Formula	Space group	Case	Method	Remark	Result
Ag	-	Cu on a lattice site	DFT-PBEsol	this method missed its lab check	V_rel -4.8 Å3; rate of change of formation energy with (111) in-plane biaxial tensile strain 40 meV/%; strain coefficient of the formation energy for uniaxial stress along [100], tension positive 5 meV/%
Mo	Im-3m, no. 229	Mo di-vacancy	DFT-PBEsol	not checked against measurements	binding energy (2 × Mo vacancy, positive means attraction) 0.06 eV
CH3NC(CH3)O* + O* → CH3C(O)NCH2* + OH* on Ru(10-15)	-	-	rev-vdW-DF2	this method missed its lab check	activation energy relative to the separately adsorbed reactants 1.72 eV
oxidative addition Pt(CH2CHCH2)2(g) + NH3(g) → PtH(CH2CHCH2)2(NH2)(g)	-	-	transition-state theory with Eckart tunneling on r2SCAN-D4//ωB97X-D3(BJ)	the same calculation in ωB97M-V missed its lab check on rates; may be far slower at low pressure	log₁₀ of the second-order rate constant (cm³ molecule⁻¹ s⁻¹) in the infinite-pressure limit at 100 °C -34.6; log₁₀ of the second-order rate constant (cm³ molecule⁻¹ s⁻¹) in the infinite-pressure limit at 200 °C -29.9; log₁₀ of the second-order rate constant (cm³ molecule⁻¹ s⁻¹) in the infinite-pressure limit at 300 °C -26.8; log₁₀ of the second-order rate constant (cm³ molecule⁻¹ s⁻¹) in the infinite-pressure limit at 400 °C -24.7
LiSn intermetallic	P2/m, no. 10	after r2SCAN structural relaxation, unit cell with b < a < c	r2SCAN with spin–orbit coupling	-	resistivity times electron mean free path (same λ for all states, from the directional mean of the conductivity) 14.1 ×10⁻¹⁶ Ω m²
HF/α-MoO3(010) adsorption system (0.8 molecules nm⁻², initially clean surface)	-	1.29 nm² slab cell	rev-vdW-DF2//r2SCAN+rVV10	the slab may be too thin	shift of the vacuum level from the unmodified surface, relative to the potential deep in the slab -0.02 eV
CuAl2 intermetallic	I4/mcm, no. 140	isolated 0.57 nm thick (110) slab, 5-layer slab, Al-terminated on both sides, outermost Al–Al interlayer spacing 1.35 Å before relaxation, ordered O adlayer on the top surface at 4.9 atoms/nm², transport along [1-1-1] at 300 K	DFT (r2SCAN)	not checked against measurements	width-normalised ballistic conductance for a chemical potential shift of -0.2 eV 1.76 G₀/nm; width-normalised ballistic conductance for a chemical potential shift of -0.1 eV 1.89 G₀/nm; width-normalised ballistic conductance for a chemical potential shift of +0.1 eV 3.57 G₀/nm; width-normalised ballistic conductance for a chemical potential shift of +0.2 eV 4.27 G₀/nm
bare Cu(111)	-	ordered monolayer of the alcohol C8H18O (R-OH → RO* + ½ H2, R = octyl), 5.21 molecules per nm², 2 per cell	optB88-vdW on rev-vdW-DF2 geometries	not checked against measurements	ΔE_rxn per molecule (vs uncoated surface + gas, negative if favourable) -1.07 eV